| formula | system | theory | remark | Ta Bader charge (ground state) [e] | Bader charge of Ta with the core hole (hole charge included) [e] |
|---|---|---|---|---|---|
| bare cubic TaN(100), distorted | surface Ta atom (bonded to 5 N, and to C of the adsorbate; 0.7 Å below the adsorbate-free surface's top heavy atom) beside reacted SiMe3(NHSiMe3) (split into C3H10NSi (on Ta) and C3H9Si (on Ta)), coverage 0.65 per nm² | r²SCAN on r²SCAN+rVV10 geometries | the thin slab distorts; the surface is metastable, as it has a lower form; other products may be lower | 1.84 | 1.35 |